Computed values

According to derived from VASP (r²SCAN) and from harmonic phonons (PBEsol), tetragonal SrSmCoO₄ (I4mm) has a harmonic heat capacity per volume at 298 K by PBEsol of 2.77 MJ/(m³·K).
According to phonons alone in PBEsol, at 300 K, tetragonal LaNiN (P4₂/mmc) has a mean free path of electrons at 300 K of 5.2 nm.